Computed values

With r2SCAN+rVV10, we obtain for the reaction Se-Se + CH3OH → Se-OCH3 + H-Se of one molecule with one Se-Se bond in GeSe$_{2}$ with an amorphous structure (at one 2.36 Å bond picked for a low transition state, with the attacked Se bonded to 1 Ge and 1 Se, and the leaving Se to 1 Se and 1 Ge at an angle of 101° to the bond, at the transition state) (remark: a learned potential made the glass; a higher saddle may lie on the way) a Bader charge on the attacked Se atom of 0.18 e, a net Bader charge on the departing Se of -0.55 e, a net atomic charge of the molecule's O from Bader analysis of -1.04 e and a Bader charge q(H) of the transferred atom of 0.43 e.

Calculations on the aqueous cleavage of the Si-O bond of Si(NH2)(OH)2-OSiH3 (a cluster model of silicon oxynitride) by F⁻ with NH4⁺ (3 further explicit waters, etchant at 1 mol/L, its parts already together, associative path) with LC-ωPBE-D3(BJ)/SMD//B3LYP-D4 (remark: this method missed its lab check; the change with temperature is unreliable) yield a log10(k$_{Eyring}$/s⁻¹) per bond at 80 °C with 1 mol/L pre-associated etchant of 1.9.